[PET-OMat-S (machine-learned potential)] ThNi₄Al₈ (I4/mmm): minimum optical phonon frequency ω_min at the Γ point (imaginary modes negative) = 84.92 cm^-1
[DFT (PBEsol)] BiScO3 (P4mm), at 8 GPa: minimum optical phonon frequency ω_min at the Γ point (imaginary modes negative) = -100.3 cm^-1
[PET-OMAD-S+D3(BJ) (machine-learned potential)] LuTaO₄ (P4̄m2), at 5 GPa: minimum optical phonon frequency ω_min at the Γ point (imaginary modes negative) = 71.79 cm^-1
[DFT (PBEsol)] ZrRuN₂ (R3̄m), -1.5% uniaxial strain along [11-20]: minimum optical phonon frequency ω_min at the Γ point (imaginary modes negative) = 112.2 cm^-1
[DFT (PBE)] Al4P3As (Amm2), +2% biaxial strain in the (001) plane: minimum optical phonon frequency ω_min at the Γ point (imaginary modes negative) = 91.32 cm^-1, mean clamped-ion dielectric constant = 8.552, direction-averaged n(0) = 2.925
[PET-OMAD-S (machine-learned potential)] Ag₉InBi₂ (P6̄m2): minimum optical phonon frequency ω_min at the Γ point (imaginary modes negative) = 10.69 cm^-1
[Tersoff (force field)] Ge₅Si (Imm2), -0.5% biaxial strain in the (001) plane: minimum optical phonon frequency ω_min at the Γ point (imaginary modes negative) = 134.8 cm^-1
[PET-OMat-S (machine-learned potential)] FeAuSi₂ (Pmn2₁): minimum optical phonon frequency ω_min at the Γ point (imaginary modes negative) = 65.53 cm^-1
[DFT-LDA] rutile TiO₂ (P4₂/mnm): minimum optical phonon frequency ω_min at the Γ point (imaginary modes negative) = 110.4 cm^-1
[rev-vdW-DF2] HfSSe (C2/m), at 4.5 GPa: minimum optical phonon frequency ω_min at the Γ point (imaginary modes negative) = 59.40 cm^-1
[PBE+D3(BJ)] MoSeS (P3̄m1), +2.4% biaxial strain in the (0001) plane: minimum optical phonon frequency ω_min at the Γ point (imaginary modes negative) = 29.83 cm^-1, mean clamped-ion dielectric constant = 14.02, direction-averaged n(0) = 3.744
[DFT (PBEsol)] KLiH2S2 (P-4m2), at 4 GPa: minimum optical phonon frequency ω_min at the Γ point (imaginary modes negative) = -315.5 cm^-1
[PET-OMAD-S (machine-learned potential)] GeSnSe₄, isolated sheet, +1.6% biaxial strain in its plane: minimum optical phonon frequency ω_min at the Γ point (imaginary modes negative) = 62.55 cm^-1
[PET-OMat-S (machine-learned potential)] PbSn₂SSe₂ (P3̄m1), -2.4% biaxial strain in the (11-20) plane: minimum optical phonon frequency ω_min at the Γ point (imaginary modes negative) = -36.05 cm^-1
[PET-OMAD-S+D3(BJ) (machine-learned potential)] alpha-TiNBr (Pmmn), -1.5% biaxial strain in the (001) plane: minimum optical phonon frequency ω_min at the Γ point (imaginary modes negative) = 68.47 cm^-1
[MACE-MPA-0 (machine-learned potential)] SiSn (P6₃mc): minimum optical phonon frequency ω_min at the Γ point (imaginary modes negative) = 67.30 cm^-1
[EAM (force field)] CoNi2Cu2 (R3m): minimum optical phonon frequency ω_min at the Γ point (imaginary modes negative) = 77.47 cm^-1
[PET-OMat-S (machine-learned potential)] Mg5Co9As7 (P-6): minimum optical phonon frequency ω_min at the Γ point (imaginary modes negative) = 72.83 cm^-1
[PBE+D3] AlBNAs (P6̄m2): minimum optical phonon frequency ω_min at the Γ point (imaginary modes negative) = -117.8 cm^-1
[DFT (PBE)] Sn₃Si₂GeO₁₂ (P2), at 10 GPa: minimum optical phonon frequency ω_min at the Γ point (imaginary modes negative) = 23.62 cm^-1
[PET-OMat-S (machine-learned potential)] Zn₂Cd₃S₄Te (I4̄m2): minimum optical phonon frequency ω_min at the Γ point (imaginary modes negative) = 31.17 cm^-1
[DFT-LDA] Nb₃V₃Sn₂ (R32): minimum optical phonon frequency ω_min at the Γ point (imaginary modes negative) = 97.03 cm^-1
[PET-MAD-S 1.6 (machine-learned potential)] GeSi₄C₅ (R3m): minimum optical phonon frequency ω_min at the Γ point (imaginary modes negative) = 133.7 cm^-1
[r2SCAN meta-GGA] CsI (Fm-3m), +3% biaxial strain in the (001) plane: minimum optical phonon frequency ω_min at the Γ point (imaginary modes negative) = 47.95 cm^-1
[MEAM (force field)] MnFeNi6 (Fm-3m): minimum optical phonon frequency ω_min at the Γ point (imaginary modes negative) = 134.7 cm^-1
[MACE-MPA-0 (machine-learned potential)] KAlHf₂O₆ (Fm3̄m): minimum optical phonon frequency ω_min at the Γ point (imaginary modes negative) = -257.1 cm^-1
[DFT (PBEsol)] FeCo2Pd (P4/mmm): minimum optical phonon frequency ω_min at the Γ point (imaginary modes negative) = 138.9 cm^-1
[SevenNet-0 (machine-learned potential)] Pb₄SSeTe₂ (C2/m): minimum optical phonon frequency ω_min at the Γ point (imaginary modes negative) = 29.36 cm^-1
[PBE+D3(BJ)] In₂GaAlSb₄ (R3m): minimum optical phonon frequency ω_min at the Γ point (imaginary modes negative) = 27.97 cm^-1
[PET-OMat-S+D3(BJ) (machine-learned potential)] InOBr (Pmmn), +1.5% uniaxial strain along [010]: minimum optical phonon frequency ω_min at the Γ point (imaginary modes negative) = 50.96 cm^-1
[SevenNet-l3i5 (machine-learned potential)] In₂GaPAs₂ (Cm), +2% biaxial strain in the (001) plane: minimum optical phonon frequency ω_min at the Γ point (imaginary modes negative) = 67.24 cm^-1
[MACE-MPA-0 (machine-learned potential)] Sr2HfZrO6 (Pmm2): minimum optical phonon frequency ω_min at the Γ point (imaginary modes negative) = 44.46 cm^-1